{"compound": "LaCoNi", "space_group": "P-6m2, hexagonal", "method": "DFT-r2SCAN", "density of states within about 0.4 eV of the Fermi energy [states/eV per atom]": 1.336}